Computed values

compound & case & functional & remark & O 1s binding energy (referenced to the vacuum level of the adsorbate-free surface, calibrated to one measured line) [eV] & O 1s binding energy shift relative to the substrate peak [eV] & O 1s initial-state shift vs. the substrate line [eV] & relaxation contribution to the O 1s chemical shift with respect to the substrate peak [eV] \\
\hline
α-cristobalite SiO$_2$(101) surface with 4.9 single silanol groups per nm² & O atom (in C3H11HfO6Ti; bonded to C, Ti and Hf) of the adsorbed product of the step Hf-O-H* + Ti(OMe)4 → Hf-O-Ti(OMe)3* + MeOH (earlier: HfCl4 binds at O-H and loses Cl as HCl, then H2O replaces the grafted group's Cl with OH, releasing HCl (three times)), coverage 0.61 per nm² & r²SCAN ΔSCF on r²SCAN+rVV10 geometries & its lab check passed, but had no case like this; the product may have lower forms & 538.08 & 0.11 & 0.67 & -0.56 \\